Task: estimate the HISS result for V_Si near the interface of SiO$_2$ on the 4H polytype of SiC, (1-100) face (4H-SiC side of interface 1, depth 1.9 Å, site with 4 C neighbors) (remark: one site in one model; the defect moves or rebonds away from this site; a broken-symmetry spin state; the same calculation in HSE06 missed its lab check).
Answer: ε(0/-2) − E$_{VBM}$, 4H-SiC 2.73 eV